crystal & symmetry & case & functional & remark & result & expt. \\
\hline
trigonal Al4TeSe2S & P3m1 & - & MACE-MPA-0+D3(BJ) (machine-learned potential) & - & bulk modulus 28 GPa & - \\
tetragonal ReMoO6 & P4/mmm & - & PET-MAD-S 1.6 (machine-learned potential) & - & Voigt–Reuss–Hill shear modulus 119.4 GPa; Hill-averaged Young's modulus 305.1 GPa; elastic tensor component C11 595.0 GPa; elastic tensor component C12 60.62 GPa; elastic tensor component C13 52.38 GPa; elastic tensor component C33 540.0 GPa & - \\
rhombohedral BiFeO3 & R3c & -4.5% biaxial strain in the (0001) plane & DFT-PBE & not the ground state & cell length a 5.319 Å; unit-cell parameter c 14.30 Å; crystal density 8.893 g/cm³; mean nearest-neighbor separation 2.025 Å; minimum first-shell distance around Bi 2.367 Å; maximum distance from Bi to its first-shell neighbors 2.434 Å & unstrained BiFeO3 (rhombohedral, R3c): a = 5.578, c = 13.862 Å (powder, XRD Rietveld); unstrained BiFeO3 (perovskite, R3c): density = 8.331 g/cm³ (from unit-cell volume) \\
Sc4YN5 & C2/m & - & SevenNet-l3i5+D3(BJ) (machine-learned potential) & without LO-TO splitting & highest phonon wavenumber at q = 0 (without LO–TO splitting) 621 1/cm & - \\
monoclinic Ti5SnN6 & C2/m & +1.5% biaxial strain in the (001) plane & GFN1-xTB (tight binding) & - & strain energy per atom 5.083 meV per atom; average in-plane stress (tensile positive) 4.672 GPa & - \\
cubic ZrO2 & Fm-3m & - & DFT-PBE & - & calculated E_gap 3.41 eV & band gap = 5.8 eV (cubic fluorite, indirect) \\
BiSbTe3 & - & two-dimensional structure, +3% biaxial strain in its plane & DFT-PBEsol & - & lowest zone-center optical phonon frequency (negative if imaginary) 42.12 1/cm & - \\
monoclinic Hf2TiN3 & P2/m & - & WC & - & average DOS within approximately ±0.4 eV of the Fermi level 0.364 states/eV per atom & - \\